Computed values

Formula & Symmetry & Case & Theory & Remark & Result \\
\hline
CsCl-type ZnRh(110) slab & - & film thickness 18.9 Å & DFT-PBEsol & doubtful: the k-mesh, or the interpolation on it, may be too coarse & density of states within about 0.2 eV of the Fermi energy 0.843 states/eV per atom \\
Sn$_7$Ru$_3$ & Im$\bar{3}$m, no. 229 & Os on the Ru site (Os$_{\mathrm{Ru}}$), 1 out of 12 & MACE-MPA-0 (machine-learned potential) & - & substitution energy 0.7 eV \\
Hf$_6$CN$_5$(010) slab & Cmmm, no. 65 & film thickness 20.4 Å & TASK & - & work function 1.1 eV \\
Bi$_2$CuPd$_9$ & P4/mmm, no. 123 & neutral Cu on the Bi site (Cu$_{\mathrm{Bi}}$), 24-atom supercell, referenced to the pure elements & DFT-PBEsol & - & defect formation energy 1.4 eV \\
Ga$_4$In$_3$As$_2$Sb$_5$ & P1, no. 1 & neutral As monovacancy (V$_{\mathrm{As}}$) (next to 3 Ga and 1 In), 28-atom simulation cell & DFT-HSE06 & - & calculated gap between the highest occupied and lowest unoccupied levels 0.000 eV \\
Ti$_2$HfC$_2$N(11$\bar{2}$0) slab & P3m1, no. 156 & film thickness 7.8 Å & DFT-HSE06 & doubtful: it includes the strain energy of another functional's geometry & surface energy γ 3.6 J/m2 \\
AlPt$_9$Ta$_2$ & P4/mmm, no. 123 & Nb on the Ta site (Nb$_{\mathrm{Ta}}$), 1 out of 4 & r2SCAN+D3(BJ) & - & density of states within about 0.4 eV of the Fermi energy 0.596 states/eV per atom \\
InGa2As2Sb & I-4m2 & Mg substituting for Ga, 1 in 10 & DFT-r2SCAN & doubtful & net spin magnetization integrated over the cell 0.250 Bohr magnetons; largest local spin magnetic moment μ$_{spin}$ 0.033 Bohr magnetons \\
SnCuAg$_2$S$_4$ & I$\bar{4}$, no. 82 & - & DFT-PBEsol & - & density of states within about 0.4 eV of the Fermi energy 0.524 states/eV per atom \\
AgPt$_2$Te$_3$(0001) slab & P$\bar{3}$m1, no. 164 & film thickness 5.2 Å & MACE-MPA-0 (machine-learned potential) & - & surface energy γ 0.2 J/m2 \\
Pd3ZnIn2 & P4/mmm & (101) surface, 9.0 Å film & DFT-r2SCAN & - & mean NN distance 2.663 Å; height difference between the highest and lowest nuclei in the film 8.165 Å; shortest interatomic contact 2.540 Å \\
thallium tin trichloride & P$\bar{1}$, no. 2 & neutral Kr at an interstitial site (Kr$_{\mathrm{i}}$), 30-atom supercell, referenced to the pure elements & DFT-HSE06 & doubtful: it includes the strain energy of another functional's geometry & defect formation energy 1.4 eV \\